| Formula | Space group | Case | Method | Remark | Result | lab value |
|---|---|---|---|---|---|---|
| zinc-blende ZnSe | - | under biaxial strain of -3% in the (001) plane | GW (G0W0@PBEsol) | - | calculated band gap E_g 2.1 eV | unstrained ZnSe (cubic, F-43m): band gap = 2.8 eV |
| MoCl₆ | No. 229 | - | HSE06@PBE | - | calculated band gap E_g 2.7 eV | - |
| ZnCdO₂ | No. 26 | under biaxial strain of +2.25% in the (010) plane | PBEsol | - | E(ε) − E(0) 4.999 meV per atom; mean in-plane stress (negative in compression) 2.741 GPa | - |
| BiLiS₂ | No. 123 | +2.25% biaxial strain in (001), no Poisson relaxation | r2SCAN | doubtful: the gap is so narrow that the bands may be crossed or inverted | calculated lowest direct bandgap 0.221 eV | - |
| Fe2AsO5 | C2/c | - | PBE+U | - | formation energy from the elements -1.7 eV atom⁻¹ | - |
| AgKBr₂ | No. 164 | - | PET-MAD-S 1.6 (machine-learned potential) | - | G_VRH 8.56 GPa; VRH-averaged elastic modulus E 23.17 GPa; single-crystal elastic constant C11 38.42 GPa; single-crystal elastic constant C12 20.30 GPa; single-crystal elastic constant C13 18.40 GPa; single-crystal elastic constant C33 44.83 GPa | - |
| RuTiSr₂O₆ | No. 87 | - | PBE | - | cell parameter a 5.570 Å; unit-cell edge length c 7.889 Å; calculated density 5.702 g/cm³; average nearest-neighbour interatomic distance 2.114 Å | - |
| Zn₂SSe | No. 115 | - | revPBE+D3(BJ) | - | G_VRH 28.99 GPa; VRH-averaged elastic modulus E 76.78 GPa; single-crystal elastic constant C11 120.5 GPa; single-crystal elastic constant C12 36.64 GPa; single-crystal elastic constant C13 61.20 GPa | - |